DFT results

Formula & System & Functional & Height of Sb above the clean surface's top atoms [Å] & Displacement of Sb from the lattice site [Å] & Distance from Sb to the nearest Si [Å] & Distance from Sb to the nearest Ti [Å] & Bader charge of Sb [e] & Largest displacement of a host atom [Å] \\
\hline
Sb in place of one Ti atom 5.1 Å below the Si/Ti-terminated TiSi(210) surface & axes b < c < a & rev-vdW-DF2 & -5.20 & 0.31 & 2.53 & 2.99 & 0.04 & 0.27 \\